Compound	Symmetry	Method	Remark	me* [m_0]
MgCa₂Te₃	Cmcm, #63	DFT (PBEsol)	doubtful	0.54
BiLaRa₂O₆	C2/m, #12	DFT-LDA	-	0.43
ZnAg₂I₄	I4̄, #82	GFN1-xTB (tight binding)	-	0.42
K₃H₂Cl	P3̄m1, #164	r2SCAN meta-GGA	-	0.53
ZnLiCsO₂	I4̄m2, #119	DFT (PBEsol)	-	0.33
AlGaSe₃	Cc, #9	DFT (PBEsol)	-	0.17
TiSi₅C₆	P3m1, #156	MS-PBEl	-	1.15
LiO₂Cl	Cmcm, #63	r2SCAN+D4	-	2.01